DFT results

formula  symmetry  case  method  remark  result
Mg3Ti5BiO15 (magnesium titanium bismuth oxide)  P1  middle dopant pair  HSE06  -  calculated widest gap near the Fermi level 2.300 eV; calculated gap between filled and empty levels 2.300 eV
intermetallic TiCo2Ga3  Cmcm  -  PBEsol  -  formation energy -0.35 eV/atom
intermetallic Sc3Fe2Cu  P4/mmm  -  LDA  doubtful: the average over energy may be far from the value at the Fermi level itself, and can even change the other way  density of states within about 0.4 eV of the Fermi level 1.115 states/eV per atom
Sc2Ti2N3 (scandium titanium nitride)  P-1  -  LDA  -  density of states within about 0.4 eV of the Fermi level 0.415 states/eV per atom
CdCN2  R-3m  vanadium substitutional on Cd, with 12.5% vanadium  PBEsol  -  calculated gap between filled and empty levels 0.304 eV
BaSr2RhO5 (barium strontium rhodium oxide)  Immm  (1 0 0) facet, d_slab = 3.8 Å  r²SCAN  -  mean distance to the nearest neighbour 2.147 Å; distance between the film's outermost nuclei 3.120 Å; shortest distance between two atoms 1.962 Å
intermetallic La2InBi5  Cmmm  Ag substitutional on In, site fraction 1/4  HSE06  -  density of states within about 0.4 eV of the Fermi level 0.502 states/eV per atom
Mg3V2O8 (magnesium vanadium oxide)  R-3m  (0001) facet, d_slab = 13.7 Å  TASK  -  ionization potential 6.93 eV